Ni2Si on Si(001), with segregated H | DFT (r2SCAN) | interfacial energy: 1.14 J/m^2
YZn deposited on diamond (100) | r²SCAN with HSE06 band edges (remark: this method failed its lab check) | barrier height ΦBn: 4.71 eV | barrier height ΦBp: 0.58 eV
Ir3Si (001) on top of NaI (100) | r²SCAN+rVV10 (remark: this method failed a lab check: work of separation) | work of separation (WoS): 0.79 J/m^2
W deposited on InAs (110) | r²SCAN with HSE06 band edges (remark: this method failed a lab check: a barrier's change between two contacts on one III–V crystal; this method failed a lab check: a barrier's change between two nitrides or other such compounds on Si or Ge) | barrier height ΦBn: -0.30 eV | barrier height ΦBp: 0.55 eV
CdSe/Zn0.75Mg0.25Te heterostructure grown on ZnTe(001) | HSE06+SOC | band offset CBM(Zn0.75Mg0.25Te) − CBM(CdSe): 1.409 eV | band offset VBM(CdSe) − VBM(Zn0.75Mg0.25Te): -0.645 eV | calculated band gap of CdSe: 1.381 eV | calculated band gap of Zn0.75Mg0.25Te: 2.145 eV
Y3Si5 on Si(110), with segregated Al | DFT (r2SCAN) | interfacial energy: 0.91 J/m^2
Sn (100)/Cs2PtC2 (10-10) interface | r²SCAN+rVV10 with HSE06 band edges (remark: this method failed a lab check: a barrier's change between two metals on one substrate) | barrier height ΦBn: 1.47 eV | barrier height ΦBp: 0.04 eV
VN (100) on top of CuAlS2 (110) | r²SCAN+rVV10 (remark: this method failed a lab check: work of separation) | work of separation (WoS): 0.79 J/m^2
Ta2C on GaN(000-1) | r²SCAN with HSE06 band edges (remark: this method failed its lab check) | barrier height ΦBn: 0.83 eV | barrier height ΦBp: 2.33 eV
crystalline ReTa/amorphous ZrO2 | DFT (r2SCAN) (remark: a learned potential made the glass; this method failed its lab check) | metal gate effective work function: 3.833 eV
AlGa3N4 (010) [wurtzite (11-20)] on top of AlAs (110) | r²SCAN+rVV10 | work of separation (WoS): 1.35 J/m^2 | shortest interatomic distance across the interface: 1.86 Å | interface dipole potential: -0.21 eV
antimonene monolayer in contact with AuIn2 (111) | r²SCAN+rVV10 with HSE06 band edges (remark: this method failed a lab check: a barrier's change between two contacts, against spectra) | barrier height ΦBn: 0.702 eV | barrier height ΦBp: 0.767 eV
BaTiSi3O9 (11-20) on top of SiS2 (100) | r²SCAN+rVV10 | work of separation (WoS): 0.34 J/m^2 | shortest interatomic distance across the interface: 2.94 Å | interface dipole potential: 1.15 eV
YIr2 deposited on diamond (110) | r²SCAN with HSE06 band edges (remark: this method failed its lab check) | barrier height ΦBn: 4.19 eV | barrier height ΦBp: 1.11 eV
MoTe2 monolayer with an amorphous SiO2 overlayer | r²SCAN with hybrid band edges (remark: a learned potential made the glass; this method failed its lab check) | band offset CBM(SiO2) − CBM(MoTe2): 2.482 eV | band offset VBM(MoTe2) − VBM(SiO2): 5.974 eV
WNi4 deposited on CdS (0001) | r²SCAN with HSE06 band edges (remark: this method failed its lab check) | barrier height ΦBn: 0.14 eV | barrier height ΦBp: 2.02 eV